Simulation summary

Compound & Space group & Case & Theory & Result \\
\hline
TaIr3Mg2 & P4/mmm, tetragonal & P = 5 GPa & LDA & electronic DOS in a window of about ±0.2 eV centered on the Fermi energy 0.390 states/eV per atom \\
dizirconium silicide (Zr2Si) & I4/mcm, tetragonal & +1.2% [110] uniaxial strain & GGA-PBEsol & electronic DOS in a window of about ±0.2 eV centered on the Fermi energy 0.535 states/eV per atom; elastic strain energy 1.520 meV atom⁻¹; uniaxial stress (tension positive) 2.394 GPa \\
Ta2WMo5 & I4/mmm & - & PET-MAD-S 1.6 (machine-learned potential) & lowest zone-center optical phonon frequency (negative if imaginary) 107.0 1/cm \\
In3Ag2Co2Sb3 & P3m1 & - & PET-OMAD-S (machine-learned potential) & cell volume per atom 20.7 Å³ per atom \\
FeMg6Ge2 & P-62m & -1.5% biaxial strain in the (11-20) plane & HSE & total magnetic moment per atom 0.31 μB per atom \\
Ir2CoRuSi2 & P3m1 & - & r²SCAN & mass per unit volume 12.90 g/cm3; mean distance to the closest neighbouring atom 2.413 Å; cell length a 4.028 Å; cell length c 11.00 Å; average distance from the Ru site to its first coordination shell 2.728 Å \\
C4H6Cl10Ge4 & P-1, triclinic & - & MACE-MPA-0+D3(BJ) (machine-learned potential) & cell volume per atom 20.7 Å³ per atom \\
Li2HgSiSeTe3 & P1, triclinic & - & PET-OMAD-S (machine-learned potential) & isotropic shear modulus μ (Hill approximation) 6.92 GPa; isotropic Young's modulus in the Voigt–Reuss–Hill (VRH) scheme 18.25 GPa; νH 0.318; vL (polycrystal) 2.251 km s⁻¹; polycrystalline transverse sound velocity 1.163 km s⁻¹; elastic-constant Debye temperature TD 126.8 K \\